DFT results

When BaLa2BeO5 in No. 14 is calculated with r²SCAN shifted to the HSE06 gap, the refractive index at long wavelengths is 2.02, the electronic permittivity is 4.10, the refractive index at 589 nm is 2.06, the birefringence at long wavelengths is 0.035, the birefringence at 589 nm is 0.037 and the Abbe number is 41.
When BaCrSn2F8 in P-1 is calculated with r²SCAN+U+rVV10 shifted to the HSE06 gap, the refractive index at long wavelengths is 1.80, the electronic permittivity is 3.23, the refractive index at 589 nm is 1.84, the birefringence at long wavelengths is 0.069, the birefringence at 589 nm is 0.092 and the Abbe number is 23.